Calculated properties

Calculations on conversion of surface-bound cyclo[CCH2CH2CHCCH2CHCH] to cyclo[CCH2CHCHCCH2CHCH] by O adatoms, with OH* as co-product, on Rh(100) with RPBE//rev-vdW-DF2 yield an activation barrier from the separately adsorbed reactants of 1.19 eV.
Calculations on the reaction CHCHCC(O)CH2CH2CC* + O* → CCHCC(O)CH2CH2CC* + OH* on Ir(100) with optB88-vdW//rev-vdW-DF2 (remark: the same calculation in rev-vdW-DF2 missed its lab check) yield an activation barrier from the separately adsorbed reactants of 1.02 eV.
Calculations on the reaction N2H4* + F* → NH2NH* + HF* on Mo(321) precovered with 10.8 F per nm² (1.11 nm² cell) with rev-vdW-DF2 (remark: this method missed its lab check on clean surfaces' barriers; the layer rearranges into a higher form than its reference, and a lower one may exist) yield an activation barrier from the separately adsorbed reactants of 0.94 eV.